Simulation summary

formula; theory; remark; thermochemical threshold energy at 0 K [eV]
gas-phase dissociative electron attachment e⁻ + InCl(OEt) → In(OEt)⁻ + Cl; PBE0-D3(BJ)//ωB97X-D3(BJ); not checked against measurements; 1.86